{"formula": "monoclinic HfO₂(010) film contacted on both sides by Pt(111)", "case": "Pt atom (bonded to 1 C at 1.98 Å, 6 Pt at 2.70 to 3.08 Å and 1 Hf at 3.06 Å; bonded to the added C; 0.3 Å outside the electrode's outer plane) at C on O's site (1.3 Å outside the electrode's outer plane) in a stack", "xc": "PBEsol ΔSCF on r2SCAN geometries", "remark": "atoms' shifts narrowly missed their lab check; one small model of the interface; atoms move off their sites", "E_B(Pt 4f, with defect) − E_B(Pt 4f, same atom without defect) [eV]": 0.30, "initial-state contribution to the Pt 4f core-level shift relative to the same atom without the defect [eV]": 0.01, "final-state component of the Pt 4f CLS vs. the same atom in the defect-free cell [eV]": 0.29}